First-principles data

When Li substituting for Ni in δ-Al3Ni2 (P-3m1) (1 in 12) is calculated with HISS, the N(E) within ~0.4 eV of E_F is 0.212 states/eV per atom.
When neutral Vac_V in Zr2Ti2VC5 (No. 166) (40 atoms per supercell) is calculated with DFT-r2SCAN, the N(E) within ~0.4 eV of E_F is 0.261 states/eV per atom.
When neutral C_i in V3Pd2 (No. 139) (25 atoms per supercell) is calculated with DFT-HSE06, the N(E) within ~0.4 eV of E_F is 0.563 states/eV per atom.
We ran DFT-HSE06 on Ta2S3 (No. 182) and found that its N(E) within ~0.4 eV of E_F is 0.398 states/eV per atom.
When P_C in La6In2CO (No. 225) (1/4 substitution) is calculated with DFT-r2SCAN, the N(E) within ~0.4 eV of E_F is 0.520 states/eV per atom.
We ran DFT-HSE06 on Ti3MoSi4 (Cmc21) and found that its N(E) within ~0.4 eV of E_F is 0.446 states/eV per atom.
We ran r2SCAN+D3(BJ)-ATM on a neutral Sb vacancy (next to 2 Al, 2 Ga and 4 Sb) in Ga3AlN2Sb2 (P1) (32-atom cell) and found that its N(E) within ~0.4 eV of E_F is 0.171 states/eV per atom.
We ran DFT-PBEsol on Sn_Ga (site 1 of 3) in Sc4Ga3Ge (No. 25) (1/12 substitution) and found that its N(E) within ~0.4 eV of E_F is 0.719 states/eV per atom.
We ran r2SCAN+D3(BJ)-ATM on Pd_Ru in RuAl5 (No. 140) (1/8 substitution) and found that its N(E) within ~0.4 eV of E_F is 0.379 states/eV per atom.
When As_Se (next to 1 Mo and 2 Ti) in a sheet of TiMoSe4 (12.5% As doping) is calculated with DFT (LDA), the N(E) within ~0.4 eV of E_F is 0.742 states/eV per atom.
When La2Ir2Au (No. 10) is calculated with r2SCAN-L (remark: doubtful: the cell isn't fully relaxed), the N(E) within ~0.4 eV of E_F is 0.609 states/eV per atom.
We ran DFT-PBEsol on neutral Al_Co (next to 12 Co) in Co7Al (No. 225) (32 atoms per supercell) and found that its N(E) within ~0.4 eV of E_F is 1.374 states/eV per atom, its spin polarization around the Fermi energy is -48.62 % and its largest on-site spin moment is 1.480 μ_B.
We ran DFT-PBEsol on Co_Pt (next to 4 Cu and 8 Pt) in WPt6Cu (No. 123) (1/24 substitution) and found that its N(E) within ~0.4 eV of E_F is 0.739 states/eV per atom, its spin polarization around the Fermi energy is -13.39 %, its net μ_spin per cell is 2.432 μ_B and its largest on-site spin moment is 1.869 μ_B.
When neutral V_Zr in ZrMoS2Te2 (No. 156) (24 atoms per supercell) is calculated with rVV10, the N(E) within ~0.4 eV of E_F is 0.291 states/eV per atom.
When Zr substituting for Ta in TaVAl6 (P4/mmm) (1 in 4) is calculated with MS1, the N(E) within ~0.4 eV of E_F is 0.246 states/eV per atom.
We ran HLE17 on HfZrNiSi3 (No. 6) and found that its N(E) within ~0.4 eV of E_F is 0.653 states/eV per atom.